Computed values

Al$_5$Ba$_2$InSr$_3$ (space group No. 187), (10$\bar{1}$0) surface plane, a half-occupied layer of Ba termination above 2 Al and, on the other side, a half-occupied layer of Ba termination above Sr$_2$InAl / r2SCAN / surface energy averaged over both terminations 0.72 J/m^2 / average tensile surface stress (τ$_{11}$ + τ$_{22}$)/2 0.4 N/m